- CdMnBr2Cl2, sheet: DFT-PBE (remark: doubtful: it includes the strain energy of another functional's geometry) energy of mixing from CdMnCl4 and CdMnBr4 as such sheets -0.118 meV/atom